Calculated properties

According to r2SCAN+rVV10, the ligand transfer F* + SiCl(CH3)3 → Cl* + SiF(CH3)3, which hands Cl to a top La atom (originally bonded to 9 F) on LaF$_{3}$(0001) (1.33 nm^2 surface supercell) has a d(Cl–La) of the new bond in the product of 3.07 Å.